r2SCAN+rVV10 predicts that Hf$_{0.5}$Zr$_{0.5}$O$_{2}$ with the monoclinic P21/c structure, La acceptors on 6.25% of the cation sublattice, O-site vacancies (1.56%) providing charge compensation (epitaxially strained to the (001) plane of the polar phase at +1% biaxial strain, in its own lowest-energy orientation, single Hf$_{15}$Zr$_{15}$La$_{2}$O$_{63}$ SQS) has an effective coordination number of O of 3.4 and a mean bond length of O of 2.148 Å.
r2SCAN+rVV10 gives monoclinic (P21/c) HfO2 with Al on 6.25% of the cation sites and Ta on 6.25% of the cation sites (stress-free, one quasi-random Hf28Al2Ta2O64 cell) an effective coordination number of O of 3.3 and a mean bond length of O of 2.104 Å.
r2SCAN+rVV10 gives layered-hexagonal Al$_{0.67}$Sc$_{0.33}$N (constrained flat) with O at a 6.25% anion-site fraction and cation vacancies at a 2.08% cation-site fraction for charge balance (cell and ions relaxed to zero stress, single Al$_{31}$Sc$_{16}$N$_{45}$O$_{3}$ SQS cell) an effective coordination number of O of 3.6 and a mean bond length of O of 1.984 Å.
r2SCAN+rVV10 gives Be-doped zinc-blende Zn$_{0.67}$Mg$_{0.33}$O (16.7% of cations replaced) (cell and ions relaxed to zero stress, single Zn$_{24}$Mg$_{16}$Be$_{8}$O$_{48}$ SQS cell) an effective coordination number of O of 3.6 and a mean bond length of O of 1.885 Å.
r2SCAN+rVV10 predicts that In/Ta-codoped HfO$_{2}$ in the antipolar Pbca phase, 3.12 cation% In and 3.12 cation% Ta (cell and ions relaxed to zero stress, single Hf$_{30}$InTaO$_{64}$ SQS cell) has an effective coordination number of O of 3.4 and a mean bond length of O of 2.130 Å.
r2SCAN+rVV10 predicts that tetragonal (P42/nmc) Hf0.5Zr0.5O2 with Sm on 18.8% of the cation sites and compensating vacancies on 4.69% of the O sites (stress-free, one quasi-random Hf13Zr13Sm6O61 cell) (remark: the tetragonal cell is distorted, and is tetragonal only on average; nearer to cubic than to tetragonal) has an effective coordination number of O of 3.4 and a mean bond length of O of 2.169 Å.
r2SCAN+rVV10 gives vacancy-compensated Fe-doped Hf$_{0.5}$Zr$_{0.5}$O$_{2}$ in the antipolar Pbca structure, 18.8% Fe on cation sites, 4.69% V_O on O sites (cell and ions relaxed to zero stress, single Hf$_{13}$Zr$_{13}$Fe$_{6}$O$_{61}$ SQS cell) an effective coordination number of O of 3.3 and a mean bond length of O of 2.104 Å.
r2SCAN+rVV10 predicts that the tetragonal (P42/nmc) phase of Hf$_{0.5}$Zr$_{0.5}$O$_{2}$ doped with Sc on 6.25% of cation sites, with 1.56% of the O sites vacant for charge compensation (epitaxially strained to the (001) plane of the polar phase at -1% biaxial strain, in its own lowest-energy orientation, single Hf$_{15}$Zr$_{15}$Sc$_{2}$O$_{63}$ SQS) has an effective coordination number of O of 3.4 and a mean bond length of O of 2.142 Å.
r2SCAN+rVV10 gives polar orthorhombic (Pca21) ZrO2 with Y on 12.5% of the cation sites and Mo on 6.25% of the cation sites (stress-free, one quasi-random Zr26Y4Mo2O64 cell) an effective coordination number of O of 3.2 and a mean bond length of O of 2.124 Å.
r2SCAN+rVV10 gives Ti-doped Pbcn Hf$_{0.5}$Zr$_{0.5}$O$_{2}$ (3.12 cat.% Ti) (cell and ions relaxed to zero stress, single Zr$_{16}$Hf$_{15}$TiO$_{64}$ SQS cell) an effective coordination number of O of 2.9 and a mean bond length of O of 2.083 Å.
r2SCAN+rVV10 predicts that antipolar orthorhombic (Pbca) Hf0.5Zr0.5O2 with W on 6.25% of the cation sites and compensating vacancies on 3.12% of the cation sites (stress-free, one quasi-random Zr15Hf14W2O64 cell) has an effective coordination number of O of 3.3 and a mean bond length of O of 2.118 Å.
r2SCAN+rVV10 predicts that the polar Pca2₁ phase of Hf$_{0.5}$Zr$_{0.5}$O$_{2}$ with 6.25 cat.% Ga and compensating vacancies on 1.56% of O sites ((111) growth plane, +1% biaxial strain, disorder represented by a single quasi-random Hf$_{15}$Zr$_{15}$Ga$_{2}$O$_{63}$ supercell) has an effective coordination number of O of 3.3 and a mean bond length of O of 2.126 Å.